Calculations on intermetallic FePd5 (P-62m, hexagonal) with r2SCAN yield a small-sphere absorption in water over the 400–700 nm range of 14 μm²/μm³ and a small-sphere absorption in water over the 700–1350 nm range of 3.4 μm²/μm³.

Calculations on Ba3ScTi2O9 (P-3m1) with r2SCAN yield a small-sphere absorption in water over the 400–700 nm range of 0.67 μm²/μm³ and a small-sphere absorption in water over the 700–1350 nm range of 1.2 μm²/μm³.

With r2SCAN, we obtain for intermetallic Ca2CuAu (P2_1/m, monoclinic) a small-sphere absorption in water over the 400–700 nm range of 33 μm²/μm³ and a small-sphere absorption in water over the 700–1350 nm range of 7.1 μm²/μm³.

With r2SCAN, we obtain for Al2Sc6ON (Fm-3m, cubic) a small-sphere absorption in water over the 400–700 nm range of 14 μm²/μm³ and a small-sphere absorption in water over the 700–1350 nm range of 3.0 μm²/μm³.

With r2SCAN, we obtain for Zr6AgO (P-1) a small-sphere absorption in water over the 400–700 nm range of 15 μm²/μm³ and a small-sphere absorption in water over the 700–1350 nm range of 4.9 μm²/μm³.

Calculations on intermetallic Sc5Al2Sn (I4/mcm, tetragonal) with r2SCAN yield a small-sphere absorption in water over the 400–700 nm range of 21 μm²/μm³ and a small-sphere absorption in water over the 700–1350 nm range of 6.2 μm²/μm³.

With r2SCAN, we obtain for IrPt2Cu (Cmmm) a small-sphere absorption in water over the 400–700 nm range of 12 μm²/μm³ and a small-sphere absorption in water over the 700–1350 nm range of 2.2 μm²/μm³.

With r2SCAN, we obtain for intermetallic Zr3Ga (Pm-3m, cubic) a small-sphere absorption in water over the 400–700 nm range of 14 μm²/μm³ and a small-sphere absorption in water over the 700–1350 nm range of 4.0 μm²/μm³.

Calculations on Pt2AsTe (R3m) with r2SCAN+rVV10 yield a small-sphere absorption in water over the 400–700 nm range of 17 μm²/μm³ and a small-sphere absorption in water over the 700–1350 nm range of 3.6 μm²/μm³.

Calculations on intermetallic La3Rh2In4 (P-6, hexagonal) with r2SCAN yield a small-sphere absorption in water over the 400–700 nm range of 15 μm²/μm³ and a small-sphere absorption in water over the 700–1350 nm range of 5.2 μm²/μm³.

Calculations on ZrRuSi (P-62m) with r2SCAN yield a small-sphere absorption in water over the 400–700 nm range of 10 μm²/μm³ and a small-sphere absorption in water over the 700–1350 nm range of 4.6 μm²/μm³.

With r2SCAN, we obtain for intermetallic BaMgIn2Ga2 (P-3m1, trigonal) a small-sphere absorption in water over the 400–700 nm range of 13 μm²/μm³ and a small-sphere absorption in water over the 700–1350 nm range of 4.3 μm²/μm³.

Calculations on intermetallic Mg3CuAg2In3 (P-62m, hexagonal) with r2SCAN yield a small-sphere absorption in water over the 400–700 nm range of 8.1 μm²/μm³ and a small-sphere absorption in water over the 700–1350 nm range of 3.3 μm²/μm³.

With r2SCAN, we obtain for intermetallic TiVW (Imma, orthorhombic) a small-sphere absorption in water over the 400–700 nm range of 10 μm²/μm³ and a small-sphere absorption in water over the 700–1350 nm range of 3.4 μm²/μm³.

Calculations on the vanadium iron nickel silicide VFeNiSi (F-43m, cubic) with r2SCAN yield a small-sphere absorption in water over the 400–700 nm range of 9.5 μm²/μm³ and a small-sphere absorption in water over the 700–1350 nm range of 5.4 μm²/μm³.

Calculations on BaNiIrCu (R3m) with r2SCAN yield a small-sphere absorption in water over the 400–700 nm range of 13 μm²/μm³ and a small-sphere absorption in water over the 700–1350 nm range of 4.8 μm²/μm³.

With r2SCAN, we obtain for the strontium niobium oxide SrNb4O6 (P4/mmm, tetragonal) a small-sphere absorption in water over the 400–700 nm range of 17 μm²/μm³ and a small-sphere absorption in water over the 700–1350 nm range of 6.3 μm²/μm³.

With r2SCAN, we obtain for the yttrium nickel boride YNi3B (Imma, orthorhombic) a small-sphere absorption in water over the 400–700 nm range of 20 μm²/μm³ and a small-sphere absorption in water over the 700–1350 nm range of 4.2 μm²/μm³.

With r2SCAN, we obtain for Ti2CS (P6_3/mmc, hexagonal) a small-sphere absorption in water over the 400–700 nm range of 19 μm²/μm³ and a small-sphere absorption in water over the 700–1350 nm range of 6.4 μm²/μm³.

Calculations on intermetallic ZrCu9In2 (R-3m, rhombohedral) with r2SCAN yield a small-sphere absorption in water over the 400–700 nm range of 17 μm²/μm³ and a small-sphere absorption in water over the 700–1350 nm range of 3.4 μm²/μm³.

With r2SCAN, we obtain for the palladium telluride Pd5Te (C2/m, monoclinic) a small-sphere absorption in water over the 400–700 nm range of 19 μm²/μm³ and a small-sphere absorption in water over the 700–1350 nm range of 4.8 μm²/μm³.

Calculations on the barium indium fluoride BaIn4F12 (Im-3m, cubic) with r2SCAN yield a small-sphere absorption in water over the 400–700 nm range of 1.9 μm²/μm³ and a small-sphere absorption in water over the 700–1350 nm range of 59 μm²/μm³.

Calculations on Hf2NiZn3 (Pmm2) with r2SCAN yield a small-sphere absorption in water over the 400–700 nm range of 17 μm²/μm³ and a small-sphere absorption in water over the 700–1350 nm range of 6.2 μm²/μm³.

With r2SCAN, we obtain for MgZr2Ni9 (P4/mmm) a small-sphere absorption in water over the 400–700 nm range of 10 μm²/μm³ and a small-sphere absorption in water over the 700–1350 nm range of 2.1 μm²/μm³.

Calculations on the hafnium tantalum nitride HfTa2N4 (Cmcm, orthorhombic) with r2SCAN yield a small-sphere absorption in water over the 400–700 nm range of 15 μm²/μm³ and a small-sphere absorption in water over the 700–1350 nm range of 9.5 μm²/μm³.

With r2SCAN, we obtain for the barium tantalum oxide Ba2TaO4 (I4/mmm, tetragonal) a small-sphere absorption in water over the 400–700 nm range of 5.0 μm²/μm³ and a small-sphere absorption in water over the 700–1350 nm range of 38 μm²/μm³.

Calculations on intermetallic GdMgZn2 (Fm-3m, cubic) with r2SCAN yield a small-sphere absorption in water over the 400–700 nm range of 16 μm²/μm³ and a small-sphere absorption in water over the 700–1350 nm range of 5.8 μm²/μm³.

With r2SCAN, we obtain for Mo2Ti4C3P3 (C2/c, monoclinic) a small-sphere absorption in water over the 400–700 nm range of 12 μm²/μm³ and a small-sphere absorption in water over the 700–1350 nm range of 4.7 μm²/μm³.

Calculations on CoSrPH (P4/nmm, tetragonal) with r2SCAN yield a small-sphere absorption in water over the 400–700 nm range of 20 μm²/μm³ and a small-sphere absorption in water over the 700–1350 nm range of 9.5 μm²/μm³.

Calculations on intermetallic WFe4Pd (F-43m, cubic) with r2SCAN yield a small-sphere absorption in water over the 400–700 nm range of 11 μm²/μm³ and a small-sphere absorption in water over the 700–1350 nm range of 3.6 μm²/μm³.

With r2SCAN+rVV10, we obtain for BaTaSe3 (P63/mmc) a small-sphere absorption in water over the 400–700 nm range of 13 μm²/μm³ and a small-sphere absorption in water over the 700–1350 nm range of 6.4 μm²/μm³.

With r2SCAN, we obtain for the magnesium nickel arsenide MgNiAs (R-3m, rhombohedral) a small-sphere absorption in water over the 400–700 nm range of 15 μm²/μm³ and a small-sphere absorption in water over the 700–1350 nm range of 12 μm²/μm³.